Calculated properties

formula; case; theory; remark; result
non-crystalline In–Ga–Zn oxide with [In]:[Ga]:[Zn] = 1:1:2; "O atom (bonded to 1 In and 3 Zn; 3.83 Å from the defect) at an O vacancy (charge +2; the missing O was bonded to 1 In and 3 Zn; nearest metals Zn at 2.0 Å, Zn at 2.0 Å, Zn at 2.3 Å, In at 2.4 Å and In at 3.3 Å)"; DFT (r2SCAN); "not checked against measurements; a learned potential made the glass; includes a lasting rearrangement of the glass; without the cell's charged background, about 0.2 eV higher per unit of positive charge; with the core hole its sign may differ"; "initial-state O 1s core-level binding energy shift relative to the O average in the defect-free film -0.18 eV; O 1s binding energy shift in the initial-state approximation, relative to the same atom without the defect 0.18 eV"
non-crystalline In–Ga–Zn oxide with [In]:[Ga]:[Zn] = 2:1:2; "O atom (bonded to 1 In, 1 Ga and 2 Zn; 2.69 Å from the defect) at interstitial H (charge +1; as a hydroxyl; nearest metals Zn at 2.4 Å, In at 2.5 Å, Ga at 2.5 Å, Ga at 2.5 Å and Zn at 2.6 Å)"; DFT (r2SCAN); "not checked against measurements; a learned potential made the glass; without the cell's charged background, about 0.2 eV higher per unit of positive charge; with the core hole its sign may differ"; "initial-state O 1s core-level binding energy shift relative to the O average in the defect-free film 0.29 eV; O 1s binding energy shift in the initial-state approximation, relative to the same atom without the defect 0.05 eV"
low-density non-crystalline InGaZnO4 (mass density 5.24 g/cm³); "O atom (of a hydroxyl; neighbours Ga at 1.88 Å (which has 4 O), In at 2.15 Å (5 O); H at 0.993 Å; 0.99 Å from the defect) at an O vacancy holding two H (charge +2; as one H on metal and a hydroxyl; the missing O was bonded to 2 In and 2 Zn; nearest metals Zn at 1.9 Å, Zn at 2.0 Å, In at 2.3 Å, In at 2.7 Å and Ga at 3.5 Å)"; DFT (r2SCAN); "not checked against measurements; a learned potential made the glass; without the cell's charged background, about 0.2 eV higher per unit of positive charge; with the core hole its sign may differ"; "initial-state O 1s core-level binding energy shift relative to the O average in the defect-free film 0.40 eV; O 1s binding energy shift in the initial-state approximation, relative to the same atom without the defect 0.38 eV"
amorphous In-Ga oxide (In:Ga = 3:1); "O atom (bonded to 4 Ga; 3.19 Å from the defect) at interstitial H (charge +1; as a hydroxyl; nearest metals In at 2.4 Å, Ga at 2.6 Å, In at 2.7 Å, In at 2.9 Å and Ga at 3.2 Å)"; DFT (r2SCAN); "not checked against measurements; a learned potential made the glass; without the cell's charged background, about 0.2 eV higher per unit of positive charge; with the core hole its sign may differ"; "initial-state O 1s core-level binding energy shift relative to the O average in the defect-free film 0.73 eV; O 1s binding energy shift in the initial-state approximation, relative to the same atom without the defect 0.08 eV"
non-crystalline In–Ga–Zn oxide with [In]:[Ga]:[Zn] = 5:1:3; "O atom (neighbours Ga at 1.87 Å (which has 3 O), In at 2.14 Å (6 O), In at 2.32 Å (5 O); 3.74 Å from the defect) at an O vacancy holding one H (charge -1; as H on metal; the missing O was bonded to 1 Ga and 2 Zn; nearest metals Zn at 2.0 Å, Zn at 2.0 Å, Ga at 2.1 Å, In at 2.6 Å and Ga at 3.3 Å)"; DFT (r2SCAN); "not checked against measurements; a learned potential made the glass; metals trap two of the electrons, and in HSE06 such forms are almost never as stable as charge +1; without the cell's charged background, about 0.2 eV higher per unit of positive charge; with the core hole its sign may differ"; "initial-state O 1s core-level binding energy shift relative to the O average in the defect-free film -0.16 eV; O 1s binding energy shift in the initial-state approximation, relative to the same atom without the defect -0.58 eV"
amorphous In-Ga-Zn oxide (In:Ga:Zn = 1:3:2); "O atom (bonded to 2 Ga and 1 Zn; 2.56 Å from the defect) at an O vacancy holding two H (charge +2; as one H on metal and a hydroxyl; the missing O was bonded to 2 In, 1 Ga and 1 Zn; nearest metals Ga at 1.7 Å, In at 2.2 Å, Zn at 2.6 Å, In at 2.7 Å and Ga at 3.7 Å)"; DFT (r2SCAN); "not checked against measurements; a learned potential made the glass; without the cell's charged background, about 0.2 eV higher per unit of positive charge; with the core hole its sign may differ"; "initial-state O 1s core-level binding energy shift relative to the O average in the defect-free film -0.15 eV; O 1s binding energy shift in the initial-state approximation, relative to the same atom without the defect 0.23 eV"
amorphous In-Zn oxide (In:Zn = 1:5); "O atom (bonded to 4 Zn; 3.63 Å from the defect) at interstitial H (charge -1; as H on metal; nearest metals Zn at 1.6 Å, Zn at 1.9 Å, Zn at 2.4 Å, Zn at 2.4 Å and Zn at 2.9 Å)"; DFT (r2SCAN); "not checked against measurements; a learned potential made the glass; usually not the lowest form at this charge; without the cell's charged background, about 0.2 eV higher per unit of positive charge; with the core hole its sign may differ"; "initial-state O 1s core-level binding energy shift relative to the O average in the defect-free film -0.42 eV; O 1s binding energy shift in the initial-state approximation, relative to the same atom without the defect -0.28 eV"
amorphous oxide of Ga and Zn in the atomic ratio 1:1; "O atom (bonded to 1 Ga and 3 Zn; 3.46 Å from the defect) at an O vacancy holding one H (charge -1; as H on metal; the missing O was bonded to 1 Ga and 3 Zn; nearest metals Ga at 1.5 Å, Zn at 1.7 Å, Zn at 1.8 Å, Zn at 2.0 Å and Ga at 3.3 Å)"; DFT (r2SCAN); "not checked against measurements; a learned potential made the glass; metals trap two of the electrons, and in HSE06 such forms are almost never as stable as charge +1; without the cell's charged background, about 0.2 eV higher per unit of positive charge; with the core hole its sign may differ"; "initial-state O 1s core-level binding energy shift relative to the O average in the defect-free film 0.19 eV; O 1s binding energy shift in the initial-state approximation, relative to the same atom without the defect 0.04 eV"
non-crystalline In–Ga–Zn oxide with [In]:[Ga]:[Zn] = 2:2:1; "O atom (bonded to 2 In and 1 Zn; 2.12 Å from the defect) at interstitial H (charge +1; as a hydroxyl; nearest metals Ga at 2.5 Å, Zn at 2.6 Å, In at 2.8 Å, In at 2.8 Å and In at 3.0 Å)"; DFT (r2SCAN); "not checked against measurements; a learned potential made the glass; without the cell's charged background, about 0.2 eV higher per unit of positive charge; with the core hole its sign may differ"; "initial-state O 1s core-level binding energy shift relative to the O average in the defect-free film 0.09 eV; O 1s binding energy shift in the initial-state approximation, relative to the same atom without the defect 0.20 eV"
amorphous oxide of In and Ga in the atomic ratio 1:1; "O atom (bonded to 2 In and 1 Ga; 2.86 Å from the defect) at an O vacancy holding one H (charge +1; as H on metal; the missing O was bonded to 1 In and 2 Ga; nearest metals Ga at 1.7 Å, In at 2.2 Å, Ga at 2.8 Å, In at 3.4 Å and Ga at 3.6 Å)"; DFT (r2SCAN); "not checked against measurements; a learned potential made the glass; includes a lasting rearrangement of the glass; without the cell's charged background, about 0.2 eV higher per unit of positive charge; with the core hole its sign may differ"; "initial-state O 1s core-level binding energy shift relative to the O average in the defect-free film -0.43 eV; O 1s binding energy shift in the initial-state approximation, relative to the same atom without the defect -0.28 eV"
amorphous oxide of In and Zn in the atomic ratio 1:2; "O atom (bonded to 2 In and 1 Zn; 2.57 Å from the defect) at an O vacancy (charge 0; the missing O was bonded to 3 In and 1 Zn; nearest metals In at 1.2 Å, Zn at 2.1 Å, In at 2.3 Å, In at 3.1 Å and In at 3.2 Å)"; DFT (r2SCAN); "not checked against measurements; a learned potential made the glass; the structure isn't a minimum in HSE06; with the core hole its sign may differ"; "initial-state O 1s core-level binding energy shift relative to the O average in the defect-free film -0.29 eV; O 1s binding energy shift in the initial-state approximation, relative to the same atom without the defect 0.17 eV"
non-crystalline In–Ga–Zn oxide with [In]:[Ga]:[Zn] = 1:1:4; "O atom (bonded to 1 In and 3 Zn; 3.49 Å from the defect) at interstitial H (charge -1; as a hydroxyl; nearest metals In at 2.4 Å, Zn at 2.5 Å, In at 2.6 Å, Zn at 2.6 Å and Ga at 3.5 Å)"; DFT (r2SCAN); "not checked against measurements; a learned potential made the glass; it may ionize in a larger cell; metals trap two of the electrons, and in HSE06 such forms are almost never as stable as charge +1; without the cell's charged background, about 0.2 eV higher per unit of positive charge; with the core hole its sign may differ"; "initial-state O 1s core-level binding energy shift relative to the O average in the defect-free film -0.46 eV; O 1s binding energy shift in the initial-state approximation, relative to the same atom without the defect -0.27 eV"
amorphous In-Ga-Zn oxide (In:Ga:Zn = 3:1:1); "O atom (bonded to 1 In and 2 Ga; 2.95 Å from the defect) at an O vacancy (charge 0; the missing O was bonded to 2 In, 1 Ga and 1 Zn; nearest metals In at 1.4 Å, Ga at 1.7 Å, Zn at 2.5 Å, In at 2.5 Å and In at 3.7 Å)"; DFT (r2SCAN); "not checked against measurements; a learned potential made the glass; with the core hole its sign may differ"; "initial-state O 1s core-level binding energy shift relative to the O average in the defect-free film 0.16 eV; O 1s binding energy shift in the initial-state approximation, relative to the same atom without the defect -0.02 eV"
amorphous oxide of Ga and Zn in the atomic ratio 1:5; "O atom (bonded to 4 Zn; 3.58 Å from the defect) at an O vacancy holding two H (charge 0; as two H on metals; the missing O was bonded to 4 Zn; nearest metals Zn at 1.7 Å, Zn at 1.8 Å, Zn at 2.8 Å, Zn at 2.9 Å and Zn at 3.7 Å)"; DFT (r2SCAN); "not checked against measurements; a learned potential made the glass; with the core hole its sign may differ"; "initial-state O 1s core-level binding energy shift relative to the O average in the defect-free film -0.24 eV; O 1s binding energy shift in the initial-state approximation, relative to the same atom without the defect -0.04 eV"
non-crystalline In–Ga–Zn oxide with [In]:[Ga]:[Zn] = 3:2:1; O atom (neighbours In at 2.03 Å (which has 5 O), In at 2.07 Å (6 O), In at 2.09 Å (5 O)), pristine, quenched model 1; DFT (r2SCAN); "not checked against measurements; a learned potential made the glass"; initial-state O 1s core-level binding energy shift relative to the O average in the defect-free film -0.29 eV
amorphous In-Ga-Zn oxide (In:Ga:Zn = 2:1:1); "O atom (of a hydroxyl; neighbours In at 2.24 Å (which has 5 O), In at 2.29 Å (6 O), In at 2.31 Å (5 O); H at 0.986 Å; 0.99 Å from the defect) at an O vacancy holding two H (charge +2; as one H on metal and a hydroxyl; the missing O was bonded to 1 In, 1 Ga and 1 Zn; nearest metals Ga at 1.8 Å, Zn at 2.1 Å, In at 2.1 Å, Ga at 3.0 Å and Zn at 3.6 Å)"; DFT (r2SCAN); "not checked against measurements; a learned potential made the glass; includes a lasting rearrangement of the glass; without the cell's charged background, about 0.2 eV higher per unit of positive charge; with the core hole its sign may differ"; "initial-state O 1s core-level binding energy shift relative to the O average in the defect-free film 0.57 eV; O 1s binding energy shift in the initial-state approximation, relative to the same atom without the defect 0.97 eV"
amorphous oxide of In and Zn in the atomic ratio 1:1; "O atom (bonded to 3 In and 1 Zn; to 2 In and 2 Zn without the defect; 2.68 Å from the defect) at an O vacancy holding one H (charge -1; as H on metal; the missing O was bonded to 2 In and 1 Zn; nearest metals In at 1.6 Å, In at 1.8 Å, Zn at 2.3 Å, In at 3.2 Å and In at 3.3 Å)"; DFT (r2SCAN); "not checked against measurements; a learned potential made the glass; the structure isn't a minimum in HSE06; it may ionize in a larger cell; metals trap two of the electrons, and in HSE06 such forms are almost never as stable as charge +1; without the cell's charged background, about 0.2 eV higher per unit of positive charge; with the core hole its sign may differ"; "initial-state O 1s core-level binding energy shift relative to the O average in the defect-free film 0.16 eV; O 1s binding energy shift in the initial-state approximation, relative to the same atom without the defect 0.01 eV"
non-crystalline In–Ga–Zn oxide with [In]:[Ga]:[Zn] = 2:3:1; "O atom (bonded to 1 In and 3 Ga; 2.46 Å from the defect) at interstitial H (charge +1; as a hydroxyl; nearest metals Ga at 2.4 Å, Ga at 2.5 Å, Ga at 2.8 Å, Ga at 2.8 Å and In at 3.2 Å)"; DFT (r2SCAN); "not checked against measurements; a learned potential made the glass; without the cell's charged background, about 0.2 eV higher per unit of positive charge; with the core hole its sign may differ"; "initial-state O 1s core-level binding energy shift relative to the O average in the defect-free film 0.64 eV; O 1s binding energy shift in the initial-state approximation, relative to the same atom without the defect 0.17 eV"
non-crystalline In–Ga–Zn oxide with [In]:[Ga]:[Zn] = 4:1:1; "O atom (bonded to 2 In and 1 Ga; 3.27 Å from the defect) at an O vacancy holding one H (charge +1; as H on metal; the missing O was bonded to 3 In and 1 Ga; nearest metals In at 2.2 Å, In at 2.3 Å, Zn at 2.8 Å, In at 2.8 Å and Ga at 3.3 Å)"; DFT (r2SCAN); "not checked against measurements; a learned potential made the glass; without the cell's charged background, about 0.2 eV higher per unit of positive charge; with the core hole its sign may differ"; "initial-state O 1s core-level binding energy shift relative to the O average in the defect-free film -0.02 eV; O 1s binding energy shift in the initial-state approximation, relative to the same atom without the defect -0.25 eV"
amorphous In-Ga oxide (In:Ga = 1:5); "O atom (bonded to 3 Ga; 3.85 Å from the defect) (the higher in shift of 2 such) at interstitial H (charge +1; as a hydroxyl; nearest metals Ga at 2.4 Å, Ga at 2.6 Å, In at 2.7 Å, Ga at 2.9 Å and Ga at 3.6 Å)"; DFT (r2SCAN); "not checked against measurements; a learned potential made the glass; without the cell's charged background, about 0.2 eV higher per unit of positive charge; with the core hole its sign may differ"; "initial-state O 1s core-level binding energy shift relative to the O average in the defect-free film 0.83 eV; O 1s binding energy shift in the initial-state approximation, relative to the same atom without the defect 0.07 eV"
amorphous In2O3; "O atom (bonded to 3 In; 3.70 Å from the defect) at an O vacancy (charge 0; the missing O was bonded to 3 In; nearest metals In at 1.9 Å, In at 2.4 Å, In at 3.1 Å, In at 3.7 Å and In at 3.8 Å)"; DFT (r2SCAN); "not checked against measurements; a learned potential made the glass; the structure isn't a minimum in HSE06; it may ionize in a larger cell; includes a lasting rearrangement of the glass; with the core hole its sign may differ"; "initial-state O 1s core-level binding energy shift relative to the O average in the defect-free film 0.53 eV; O 1s binding energy shift in the initial-state approximation, relative to the same atom without the defect -0.24 eV"
amorphous Ga2O3; "O atom (bonded to 3 Ga; 3.57 Å from the defect) at interstitial H (charge -1; as H on metal; nearest metals Ga at 1.5 Å, Ga at 1.9 Å, Ga at 2.9 Å, Ga at 3.2 Å and Ga at 3.3 Å)"; DFT (r2SCAN); "not checked against measurements; a learned potential made the glass; usually not the lowest form at this charge; without the cell's charged background, about 0.2 eV higher per unit of positive charge; with the core hole its sign may differ"; "initial-state O 1s core-level binding energy shift relative to the O average in the defect-free film -0.15 eV; O 1s binding energy shift in the initial-state approximation, relative to the same atom without the defect -0.09 eV"
amorphous In-Ga-Zn oxide (In:Ga:Zn = 3:1:2); "O atom (neighbours Zn at 1.90 Å (which has 4 O), In at 2.11 Å (4 O), In at 2.17 Å (6 O), In at 2.29 Å (5 O); 2.57 Å from the defect) at an O vacancy holding two H (charge 0; as two H on metals; the missing O was bonded to 2 In and 1 Ga; nearest metals Ga at 1.8 Å, In at 2.1 Å, In at 2.4 Å, Ga at 3.4 Å and Zn at 3.5 Å)"; DFT (r2SCAN); "not checked against measurements; a learned potential made the glass; with the core hole its sign may differ"; "initial-state O 1s core-level binding energy shift relative to the O average in the defect-free film -0.18 eV; O 1s binding energy shift in the initial-state approximation, relative to the same atom without the defect -0.56 eV"
non-crystalline In–Ga–Zn oxide with [In]:[Ga]:[Zn] = 1:2:1; "O atom (bonded to 1 In and 2 Ga; 2.99 Å from the defect) at an O vacancy (charge 0; the missing O was bonded to 3 In and 1 Ga; nearest metals In at 1.3 Å, Ga at 2.0 Å, In at 2.4 Å, In at 2.5 Å and Zn at 3.1 Å)"; DFT (r2SCAN); "not checked against measurements; a learned potential made the glass; with the core hole its sign may differ"; "initial-state O 1s core-level binding energy shift relative to the O average in the defect-free film 0.21 eV; O 1s binding energy shift in the initial-state approximation, relative to the same atom without the defect -0.02 eV"